DFT results

O5Si2Sr [P-1, No. 2]; DFT-HSE06; calculated Eg (direct) 6.87 eV